Compound & Symmetry & Case & measured & Method & Remark & Computed band gap [eV] \\
\hline
AsGaInSb & #156 & +1.6% equibiaxial strain in (10$\bar{1}$0), other strain components zero & - & LDA & - & 0.0 \\
Al$_{5}$In$_{3}$N$_{8}$ & #156 & - & - & r2SCAN & - & 0.8 \\
C$_{5}$HfNb$_{5}$ & #8 & - & - & PBEsol & - & 0.0 \\
MnMoN & #13 & - & - & PBE & - & 0.0 \\
SSeZn$_{2}$ & #156 & uniaxial strain ε = +3% along [11$\bar{2}$0] & - & PBEsol+D3(BJ) & - & 1.7 \\
Si$_{11}$Sn$_{5}$ & #6 & at the lattice parameters of Ge$_{5}$Si$_{11}$ & - & PBE & - & 0.0 \\
CO$_{2}$Ti$_{2}$ & #119 & - & - & r2SCANh & - & 1.8 \\
ThHg2 & P63/mmc & - & - & r2SCAN & - & 0.0 \\
W2Mo2SeTe7 & P3m1 & - & - & HSE06@PBE & - & 0.9 \\
SnGe4S5 & R3m & - & - & revPBE & - & 0.5 \\
NaNb2O5 & Cmmm & - & - & r2SCAN & doubtful: a missing or small moment may come from starting with too little spin, or none & 0.0 \\
CaHfO$_{6}$PbTi & #82 & - & - & PBEsol+U & - & 2.9 \\
AlSe$_{4}$V & #82 & under biaxial strain of +1.2% in the (001) plane & - & LDA & - & 0.2 \\
ZnSnPAs & I212121 & +1% biaxial strain in the (001) plane & - & PBEsol & doubtful: the gap is so narrow that the bands may be crossed or inverted & 0.1 \\
In2AlP3 & P3m1 & +2% biaxial strain in the (11-20) plane, other dimensions held & - & HSE06@PBE & - & 1.4 \\
BiHfKO$_{6}$Sr & #131 & - & - & HSE06@PBE & - & 2.2 \\
AlCoNbRu & #99 & - & - & PBE & - & 0.0 \\
InN$_{2}$Sc & #123 & uniaxial strain ε = -0.5% along [001] & - & LDA & - & 0.6 \\
gamma-trisilicon tetranitride & - & under biaxial strain of -1% in the (001) plane & unstrained Si3N4 (γ, spinel, Fd-3m): band gap 5.05 eV (direct) & r2SCAN & - & 3.9 \\
GaInO3 & C2/m & at 4 GPa & GaInO3 (β-Ga2O3 type, C2/m) at ambient pressure: band gap 3.3 eV (approximate) & HSE06@PBE & - & 3.2 \\
PbCdTe2 & C2/m & -0.5% biaxial strain in the (001) plane & - & PBE & - & 0.0 \\
LiAuTa2O6 & R3 & - & - & GW (G0W0 from PBE) & - & 2.7 \\
Na3Ag2F5 & Immm & -2% uniaxial strain along [001] & - & LDA & - & 0.8 \\
Cu6Sb3As & R-3m & - & - & HSEsol & - & 0.0 \\